Simulation summary

[PET-OMat-S (machine-learned potential)] Ga5PN2As2 in #8: V/N = 18 Å3/atom
[GGA-PBEsol] W3Ta in #65: v_t (polycrystal) = 2.650 km/s, Debye temperature from elastic constants = 349.5 K
[GGA-PBE] NbTiSi4 in #38, (010) slab, 3.6 Å slab: electron work function = 4.7 eV
[GGA-PBE] ZrO2 in P42/nmc, (100) surface, 9.0 Å film: theoretical electronic band gap = 2.8 eV [experimental value: bulk ZrO2 (tetragonal, P42/nmc): band gap = 5.8 eV]
[GGA-PBE] HgPb3SeTe3 in #38, (010) slab, 12.1 Å slab: ionization energy = 4.7 eV
[GGA-PBE] δ-Ni2Al3, neutral Al vacancy defect (VAl) (11-fold site), 30-atom supercell: mean outward NN displacement Δr around the defect = -0.039 Å, largest displacement of a host atom = 0.146 Å
[RPBE] AlFeF5 in #71, (100) slab, 3.6 Å slab: ionization energy = 4.8 eV
[vdW-DF2] γ-InSe in #160, Si dopant on an In site (SiIn) (site 1 of 2), 1/14 substitution (remark: doubtful: it includes the strain energy of another functional's geometry): ΔE_sub = 1.6 eV